{"compound": "Cu4NaAs2", "space_group": "R-3m", "method": "r²SCAN", "formation energy per atom [eV atom⁻¹]": -0.19}
{"compound": "BaSb2S4", "space_group": "P21", "method": "r²SCAN+rVV10", "formation energy per atom [eV atom⁻¹]": -0.96}